Calculated properties

Within HSE, a lanthanum-on-zirconium substitution paired with a hydrogen interstitial in monoclinic ZrO₂ (charge -1, spin 1/2, about C1 symmetry, nucleus: Zr with 7 O at 2.06 to 2.28 Å, 3.58 Å from the atom with the most spin) (remark: hardly checked against measurements for such a metal; this charge is never the stable one; much of the isotropic part may be the PAW potential's error; the isotropic part is numerically unsure by about 3 MHz; the orbital term is left out, and may be large; the isotropic part lacks core polarization) is found to have a zirconium-91 principal hyperfine coupling (smallest in magnitude) of -8.00 MHz, an A(⁹¹Zr) principal value (middle in magnitude) of -9.62 MHz and an A(⁹¹Zr) principal value (largest in magnitude) of -10.3 MHz.